r2SCAN on r2SCAN+rVV10 geometries gives a surface Mo atom (bonded to 14 Mo, and to N of the adsorbate; 3.3 Å below the adsorbate-free surface's top heavy atom) beside reacted NF3 (split into N (on Mo) and 3 × F (on Mo)) on Mo(110)-(2×1) with 0.5 ML of O in threefold hollow sites (0.89 nm⁻² coverage) (remark: other products may be lower) a Bader charge of Mo (ground state) of 0.26 e and a Bader charge of Mo (with the core hole, counting its charge) of -0.23 e.